With PBEsol+DMFT, we obtain for tetragonal NbN (niobium(III) nitride) in I41md, tetragonal (under biaxial strain of +2.4% in the (001) plane, other dimensions fixed) a largest persistent d-electron local moment in the paramagnet of 0.000 μB and a largest instantaneous d-electron local moment of 1.576 μB.
With LDA, we obtain for tetragonal CsRbHfBr6 in I-4, tetragonal (remark: doubtful) a m_e* of 1.32 mₑ.
With MACE-MPA-0 (machine-learned potential), we obtain for hexagonal Ti4GaN2S in P-6m2, hexagonal an elastic constant C44 of 118.6 GPa, a Hill-averaged Poisson ratio of 0.235, a longitudinal wave velocity of the polycrystalline aggregate of 7.713 km s⁻¹, a transverse elastic wave velocity in the polycrystal of 4.540 km s⁻¹ and a θ_D from the mean sound velocity of 643.1 K.
With LDA, we obtain for tetragonal ordered Na0.5Li0.5InTe2 in I-4, tetragonal ([001]–[100] shear strain: +1.5%) a theoretical direct gap E_g,dir of 1.204 eV.